Simulation summary

IrBeSi (Pnma) | DFT (r2SCAN) | ρ_calc 10.60 g/cm³ | formation energy with respect to competing phases 34 meV/atom | cohesive energy 5.78 eV/atom | Fermi-level density of states 0.16 per eV per atom
pilsenite (Bi4Te3) | r²SCAN+D4 | ρ_calc 8.27 g/cm³ | formation energy with respect to competing phases -6 meV/atom | Fermi-level density of states 0.02 per eV per atom [measured: density = 8.45 g/cm³ (pilsenite)]
Be3B2C4N4 (C2, No. 5) | r²SCAN+rVV10 | ρ_calc 1.68 g/cm³ | formation energy with respect to competing phases 962 meV/atom | cohesive energy 5.67 eV/atom
NaBe2P2 (P-3m1, No. 164) | DFT (r2SCAN) | ρ_calc 2.19 g/cm³ | formation energy with respect to competing phases 92 meV/atom | cohesive energy 3.50 eV/atom | Fermi-level density of states 0.27 per eV per atom
Ca4MgGe2N6 (Fddd, No. 70) | DFT (r2SCAN) | ρ_calc 3.70 g/cm³ | cohesive energy 4.46 eV/atom
Zr2AlN (P63/mmc) | DFT (r2SCAN) | ρ_calc 5.66 g/cm³ | formation energy with respect to competing phases 51 meV/atom | cohesive energy 6.14 eV/atom | Fermi-level density of states 0.37 per eV per atom
CaThH4 (P4/mmm, No. 123) | DFT (r2SCAN) | ρ_calc 5.75 g/cm³ | formation energy with respect to competing phases -2 meV/atom | cohesive energy 3.51 eV/atom | Fermi-level density of states 0.24 per eV per atom
V5Mo7P4 (C2, No. 5) | DFT (r2SCAN) | ρ_calc 7.90 g/cm³ | formation energy with respect to competing phases 42 meV/atom | cohesive energy 5.28 eV/atom | Fermi-level density of states 0.35 per eV per atom
LaInSb2 (P4/nmm, No. 129) | DFT (r2SCAN) | ρ_calc 6.88 g/cm³ | formation energy with respect to competing phases 193 meV/atom | cohesive energy 3.55 eV/atom | Fermi-level density of states 0.58 per eV per atom
Hg3(BF4)F (C2, No. 5) | optB86b-vdW | ρ_calc 6.10 g/cm³
KCO2(NO3) (P1, No. 1) | DFT (r2SCAN) | ρ_calc 1.88 g/cm³ | cohesive energy 4.58 eV/atom
CaIn2Sn (I4/mmm, No. 139) | DFT (r2SCAN) | ρ_calc 6.14 g/cm³ | formation energy with respect to competing phases 78 meV/atom | cohesive energy 2.90 eV/atom | Fermi-level density of states 0.42 per eV per atom
CsTa3Te3 (P63/m) | r²SCAN+rVV10 | ρ_calc 8.24 g/cm³ | cohesive energy 5.24 eV/atom
BaCeCl3F3 (P-6, No. 174) | DFT (r2SCAN) | ρ_calc 4.38 g/cm³ | formation energy with respect to competing phases 107 meV/atom | cohesive energy 4.79 eV/atom
MnZnGaGe2 (Cmme) | DFT (r2SCAN) | ρ_calc 6.49 g/cm³ | cohesive energy 3.01 eV/atom | Fermi-level density of states 0.399 per eV per atom
KAsSe2 (P-1, No. 2) | r²SCAN+rVV10 | ρ_calc 3.73 g/cm³ | formation energy with respect to competing phases 28 meV/atom | cohesive energy 3.03 eV/atom
βII-Li2ZnSiO4 | DFT (r2SCAN) | ρ_calc 3.54 g/cm³ | formation energy with respect to competing phases -36 meV/atom | cohesive energy 5.08 eV/atom
CaPbTi2O6 (Pm, No. 6) | r²SCAN+rVV10 | ρ_calc 6.24 g/cm³ | cohesive energy 6.25 eV/atom
SrBeSi (P-6m2) | DFT (r2SCAN) | ρ_calc 3.20 g/cm³ | formation energy with respect to competing phases 53 meV/atom | cohesive energy 3.74 eV/atom | Fermi-level density of states 0.32 per eV per atom
SrCo2GeSi (I4mm, No. 107) | DFT-PBEsol | ρ_calc 6.20 g/cm³ | Fermi-level density of states 0.38 per eV per atom
PaO2Br (Cmcm, No. 63) | DFT (r2SCAN) | ρ_calc 6.43 g/cm³ | formation energy with respect to competing phases -57 meV/atom | cohesive energy 6.61 eV/atom
tetragonal scheelite BiVO4 | DFT (r2SCAN) | ρ_calc 7.06 g/cm³ | formation energy with respect to competing phases -62 meV/atom | cohesive energy 5.17 eV/atom [measured: BiVO4 (pucherite, Pbcn): density = 6.57 g/cm³]
cubic perovskite CsSrF3 | DFT (r2SCAN) | ρ_calc 4.26 g/cm³ | formation energy with respect to competing phases 18 meV/atom | cohesive energy 4.69 eV/atom
Al5Sb3Te2 (P3m1) | r²SCAN+rVV10 | ρ_calc 4.18 g/cm³ | formation energy with respect to competing phases 38 meV/atom | cohesive energy 3.48 eV/atom